First-principles data

- the aqueous equilibrium [TeO(H3SiO4)(OH)4]⁻ ⇌ [TeO2(H3SiO4)(OH)3]²⁻ + H⁺, ligand, in any protonation state: silicate: PBE0-D3(BJ)/SMD//B3LYP-D4 with no outer waters and a literature proton hydration energy (remark: the same calculation in ωB97M-V/SMD missed its lab check; the method's mean absolute error on like measurements is 4.1 log units) pKa (25 °C) 16.1